Al occupying Ti sites at the (011) twin plane in C54 TiSi2, 0.88 solute atoms per square nanometre, a-axis shortest, c-axis longest; r2SCAN meta-GGA (remark: not checked against measurements); minimum E_seg with respect to an equivalent bulk TiSi2 site (negative if bound): -0.52 eV